Computed values

Within r2SCAN, the Ca₅Al₂(121) surface (space group Ibam, #72) is found to have a surface energy per unit area of 0.5 J m⁻².